Calculated properties

We ran r2SCAN on Ca2Bi2O5 (calcium bismuth oxide) in P-1 and found that its bulk modulus B is 48 GPa.